When the (110) surface of half-Heusler TiCoSb [F-43m] is calculated with RPBE, the RPBE adsorption energy of H is -0.70 eV.
When a (100) slab of monoclinic As5BiGa9Ge2Si [C2] is calculated with RPBE, the RPBE adsorption energy of H is -0.21 eV, the E_ads of OH (RPBE) is 0.06 eV and the H adsorption energy minus OH adsorption energy (RPBE) is -0.27 eV.
We ran RPBE on a (001) slab of orthorhombic Bi4CuMg2NiSm2 [Pmm2] (remark: relaxed again to a volume 13% larger than its try's) and found that its RPBE adsorption energy of H is 0.32 eV.
When a (135) slab of orthorhombic In2NiY [Cmcm] is calculated with RPBE, the RPBE adsorption energy of H is -0.42 eV, the RPBE adsorption energy of O is -1.91 eV and the DFT-RPBE ΔΔE_ads(H − O) is 1.49 eV.
We ran RPBE on the (001) surface of MgPd5Te [P4/mmm] (remark: relaxed again to a volume 8% larger than its try's) and found that its RPBE adsorption energy of H is -0.60 eV.
We ran RPBE on the (100) surface of Ba2ScReO6 [Fm-3m] and found that its RPBE adsorption energy of H is -0.32 eV.